the gas-phase insertion SiH3N(CH3)2 + SiF2 → CH3N(CH3)SiH2SiHF2 by ωB97M-V//ωB97X-D3(BJ) (remark: this method missed its lab check on activation energies) => Δ‡H at 298 K (singlet PES, referenced to separated reactants) 76.0 kJ/mol
clean (0001) facet of α-Al₂O₃, etch step CH3Cl(g) → CH3 (on 1 O) + Cl (on 1 Al) (CH3Cl breaking its C-Cl bond), 1.37 nm² cell by rev-vdW-DF2//r²SCAN+rVV10 (remark: not checked against measurements) => Ea from the adsorbed state 1.08 eV, transition state energy with respect to the separated reactants 0.24 eV, reverse activation energy 1.91 eV
gaseous Rh(PMe3), name: (trimethylphosphine)rhodium by ωB97M-V//ωB97X-D3(BJ) => spin multiplicity of the ground state 2
2×1-reconstructed Ge(100) with each dimer atom terminated by one H, reaction Ge-H* + AlMe3 → Ge-AlMe2* + CH4 (ligand exchange on a hydrogen-ended surface), 1.28 nm² cell by transition-state theory on r²SCAN+rVV10 (remark: not checked against measurements) => log10 k (s⁻¹) for barrier crossing from the adsorbed state, 300 °C 6.2, log10 k (s⁻¹) for barrier crossing from the adsorbed state, 400 °C 7.2
gas-phase dissociative electron attachment e⁻ + InH2Me → InH2⁻ + CH3 by r²SCAN-D4//ωB97X-D3(BJ) (remark: not checked against measurements) => thermodynamic energy threshold E_thr at 0 K 1.15 eV
Rh in Fm-3m, interstitial oxygen (Oᵢ) diffusion by PBEsol + harmonic transition-state theory on rescaled r²SCAN geometries and vibrations (remark: the same calculation in r2SCAN missed its lab check on diffusivities) => log₁₀ D (D in m²/s) at 100 °C -27.4, log₁₀ D (D in m²/s) at 400 °C -18.0, log₁₀ D (D in m²/s) at 800 °C -13.6, activation energy for diffusion from the Arrhenius slope at 400 °C 1.57 eV, log10 D0 (D0 in m²/s, T = 400 °C) -6.2
gas-phase ion-pair formation e⁻ + BCl2(OiPr) → BCl(OiPr)⁺ + Cl⁻ + e⁻ by r²SCAN-D4//ωB97X-D3(BJ) (remark: not checked against measurements) => thermodynamic energy threshold E_thr at 0 K 7.84 eV
transition state of the gas-phase protolysis MoO2Br2 + (CH3)3CNH2 → MoO2((CH3)3CNH)Br + HBr, singlet path by ωB97X-D3(BJ) => r_H–Br (forming bond) 1.62 angstrom, H–Br Mayer bond order (forming bond) 0.69
beta-Ga2O3 in C2/m, C on O's site, threefold (two tetrahedral Ga neighbors) O site, charge +4, C relaxed off the site, like an interstitial beside a vacancy, no free-carrier scattering, 1e20 defects/cm³ by r²SCAN + T-matrix and Boltzmann transport (remark: this method missed its lab check on dopants that give free carriers; the defect's scattering is probably a little low; the longest shear waves are probably too slow; rough, as a distortion around the defect is nearly unstable) => ⟨τph-def⁻¹⟩ at 1 THz 12 ns⁻¹
gas-phase ion-pair formation e⁻ + MePO3H2 → CH3P(O)OH⁺ + OH⁻ + e⁻, parent molecule: methylphosphonic acid by r²SCAN-D4//ωB97X-D3(BJ) (remark: not checked against measurements) => thermodynamic energy threshold E_thr at 0 K 10.86 eV
glassy TiO₂, reaction Ti-O + H2 → Ti-H + H-O of one molecule with one Ti-O bond, at one 1.83 Å bond picked for a low transition state, with the attacked Ti bonded to 6 O, and the leaving O to 2 Ti at an angle of 146° to the bond by r²SCAN+rVV10 (remark: this method missed its lab check on reaction energies; a learned potential made the glass; other bonds change too; the search is unsure in glasses with a metal; reducing the cations instead may be far more favourable; the attacked bond doesn't fully break) => ΔrE relative to the infinitely separated molecule and glass, negative if exoergic 0.78 eV
RuB₂ in Pmmn, axes a < c < b by r²SCAN + Boltzmann transport with electron-phonon scattering (remark: this method missed its lab check on Hall coefficients for a constant mean free path) => normal Hall coefficient at 295 K (low field along a, negative for n-type conduction) 3.33 ×10⁻¹⁰ m³/C, 295 K ordinary Hall coeff. (low field, B along b, − for electrons, + for holes) 4.97 ×10⁻¹⁰ m³/C, ordinary weak-field Hall coefficient at 295 K with the field along the c axis (negative for electron-like carriers) 9.65 ×10⁻¹⁰ m³/C, orientationally averaged weak-field ordinary Hall coefficient at 295 K 5.98 ×10⁻¹⁰ m³/C, phonon-limited μH at 295 K (from directional averages) 21 cm²/Vs
GaN(10-10), outermost Ga atoms each bonded to one NH₂, outermost N atoms each bonded to one H, reaction NH2* + aniline → NHPh* + NH3 (surface group's replacement), 0.99 nm² cell by RPBE//r²SCAN+rVV10 (remark: not checked against measurements) => adsorption energy of the reactant before it reacts (negative values mean binding) 0.12 eV, reaction energy from separated reactants to separated products 0.41 eV, E(separated products, best site found) − E(separated reactants) 0.29 eV, pre-desorption reaction energy, from separated reactants to adsorbed products 0.38 eV, E_des (product) 0.03 eV
Al(CH₃)₂Cl₂(ads) → Al(CH₃)₂Cl(ads) + Cl(ads) on CoAl(110) with mixed Al/Co termination by harmonic transition-state theory on rev-vdW-DF2 (remark: this method missed its lab check on barriers; a bond is so stretched that an adsorbate may be little more than its pieces; a pose with a barely broken bond is lower) => log10(kf/s⁻¹) at 200 °C 10.4, log10(kf/s⁻¹) at 300 °C 10.8, log10(kf/s⁻¹) at 400 °C 11.2
amorphous In-Ga-Zn-O (In:Ga:Zn = 1:1:2), In atom (with a share of the trapped electrons; neighbours O at 2.13, 2.15, 2.19 and 2.31 Å; nearest metal Zn at 2.72 Å; 4.12 Å from the defect) at interstitial H (charge -1; as a hydroxyl; nearest metals Zn at 2.5 Å, In at 2.6 Å, Zn at 2.6 Å, Zn at 2.9 Å and Zn at 3.0 Å) by r²SCAN (remark: such values missed their lab check, which had only other elements; a learned potential made the glass; it may ionize in a larger cell; metals trap two of the electrons, and in HSE06 such forms are almost never as stable as charge +1; includes a lasting rearrangement of the glass) => ¹¹⁵In quadrupole coupling C_Q (eQV_zz/h) -291 MHz, EFG tensor asymmetry 0.33
H adatom on a bare Ni(100) slab, coverage 1.04 per nm² by vdW-DF2 (remark: the same calculation in r2SCAN+rVV10 missed its lab check) => ΔE_ads (negative means binding) -2.55 eV, E_ads (vs. ½ H₂) -0.10 eV
1,5-cyclooctadiene adsorbed on bare Cu(111), coverage 1.14 per nm², intact by r²SCAN+rVV10 (remark: this method missed its lab check) => ΔE_ads (negative means binding) -0.93 eV
non-crystalline InGaZnO₄, In atom (bonded to 5 O; to 6 O without the defect; 2.57 Å from the defect) at an O vacancy (charge 0; the missing O was bonded to 3 In and 1 Ga; nearest metals Ga at 1.8 Å, In at 2.0 Å, In at 2.3 Å, In at 2.6 Å and Ga at 3.6 Å) by LAK on r²SCAN geometries (remark: such values missed their lab check, which had only other elements; a learned potential made the glass; it may ionize in a larger cell; the sign means little, as η is near 1) => ¹¹⁵In quadrupole coupling C_Q (eQV_zz/h) -175 MHz
the aqueous cleavage of the Si-O bond of Si(OH)F2-OSiH3 (a cluster model of SiO2) by HF2⁻, 1 further explicit water, etchant at 1 mol/L, associative path by ωB97M-V/SMD//B3LYP-D4 (remark: this method missed its lab check; the change with temperature is unreliable; with so few waters the separated reactants lie too high, so the etchant seems too reactive) => overall free-energy barrier ΔG‡ (80 °C, largest climb from the reactants or any earlier minimum) 40.3 kJ/mol, decadic logarithm of the Eyring–Polanyi rate per bond in s⁻¹ at 80 °C with etchant at 1 mol dm⁻³ 6.9
C2H2 adsorbed on Al-terminated Al3Ta(110) by detailed balance with unit sticking on RPBE//rev-vdW-DF2 (remark: the same calculation in rev-vdW-DF2 missed its lab check on binding energies) => log10 of the thermal desorption rate constant k_des in s⁻¹ at 200 °C 5.1, log10 of the thermal desorption rate constant k_des in s⁻¹ at 300 °C 7.2, log10 of the thermal desorption rate constant k_des in s⁻¹ at 400 °C 8.6
wurtzite AlN co-doped with Mg (8.33% of cation sites) and Ti (8.33% of cation sites), (0001) film at -3% biaxial strain, one quasi-random Al40Mg4Ti4N48 cell by PBEsol (remark: not checked against measurements) => longitudinal acoustic velocity along c (open circuit) 10.62 km/s
O_Cl in free-standing monolayer BiOCl by r²SCAN+rVV10 + spin-orbit coupling (remark: the same atoms are lower as another defect; such values missed their lab check) => double donor level (+2/+1) above Ev 0.17 eV, double donor level (+2/+1) below Ec 2.68 eV, Fermi-level position of the +2/+1 charge-state transition, with the vacuum level as zero -7.57 eV, donor level (+1/0) above Ev 0.29 eV, donor level (+1/0) below Ec 2.56 eV, Fermi-level position of the +1/0 charge-state transition, with the vacuum level as zero -7.45 eV
a-SiO₂ (4.1 OH/nm²), reaction O-[C3H9Si]* + Hf(OtBu)4 → O-Hf(OtBu)3* + [C3H9Si]OtBu (Hf(OtBu)4 = tetrakis(tert-butoxo)hafnium) at a full inhibitor layer of (dimethylamino)trimethylsilane (bound by SiMe3(NMe2) + H* → SiC3H9* + C2H7N; 2.8 per nm²), 1.45 nm² cell, gas at 10 Pa by transition-state theory on HSE06-D3(BJ)//r²SCAN+rVV10 (remark: not checked against measurements; one patch of a glass that a learned potential made; the slab has a lower form; with estimated vibrations) => decadic logarithm of the rate coefficient in s⁻¹ for reaction out of the adsorbed state at 250 °C -20.4
Ta3N5 in Cmcm, interstitial Mg by r²SCAN => Q_Bader(Mg), q = +2 1.73 e
Ta₅B₆ in Cmmm, r2SCAN structure, axes a < c < b by LAK + Boltzmann transport with a constant mean free path (remark: the same calculation in r2SCAN missed its lab check) => normal Hall coefficient at 295 K (low field along a, negative for n-type conduction) -5.28 ×10⁻¹⁰ m³/C, 295 K ordinary Hall coeff. (low field, B along b, − for electrons, + for holes) -2.74 ×10⁻¹⁰ m³/C, ordinary weak-field Hall coefficient at 295 K with the field along the c axis (negative for electron-like carriers) -0.579 ×10⁻¹⁰ m³/C, orientationally averaged weak-field ordinary Hall coefficient at 295 K -2.87 ×10⁻¹⁰ m³/C
the gas-phase dissociative ionization e⁻ + Si(iPr)Cl3 → Si(iPr)Cl2⁺ + Cl + 2 e⁻ by CCSD(T)//ωB97X-D3(BJ) (remark: not checked against measurements) => thermodynamic energy threshold E_thr at 0 K 11.90 eV
W(110), with half a layer of O in threefold hollows (2×1), band of the symmetric W-O stretch of O bonded to three W (8 modes per cell), 1.1 nm² cell by PBEsol => average length of the bonds undergoing the stretching vibration 2.052 angstrom
PtPb in P63/mmc, (10-11) top surface, current along [-12-10], single crystal with fully diffuse surfaces by r²SCAN + a Boltzmann size-effect model (remark: not checked against measurements; its bulk resistivity comes from a calculation that missed its lab check) => thin-film resistivity at 295 K and 5 nm thickness 22.4 uOhm cm, thin-film resistivity at 295 K and 10 nm thickness 18.0 uOhm cm, thin-film resistivity at 295 K and 20 nm thickness 15.8 uOhm cm
hcp Mg in P63/mmc by PBEsol + Boltzmann transport => electrical resistivity due to phonon scattering at 673 K, current along a 9.39 uOhm cm, c-axis phonon-limited resistivity at 673 K 7.94 uOhm cm, phonon-limited electrical resistivity at 673 K, averaged over directions 8.85 uOhm cm
cleavage of the SbOCl₂–Cl bond in gas-phase SbOCl₃ by CCSD(T)//ωB97X-D3(BJ) (remark: not checked against measurements) => dissociation energy at 0 K 2.86 eV
calcium-doped HfO₂ in the polar Pca2_1 phase, Ca on 6.25% of cation sites with compensating V_O on 3.12% of O sites, stress-free, one quasi-random Hf30Ca2O62 cell by r²SCAN+rVV10 => mean static relative permittivity at constant strain 20.7, static dielectric tensor component ε11 at fixed strain, with 1 along the long axis a 18.7, b-axis static k value at fixed strain 21.4, εc at fixed strain (static, polar axis) 22.0
In-site Ge with added H close to the a-HfO₂/a-In₂O₃ interface, 3.1 Å into the amorphous In2O3 from interface 1 by HISS (remark: one site in one model; not checked against measurements) => energy released on binding a free H atom, with the defect in charge state +2 both before and after 4.78 eV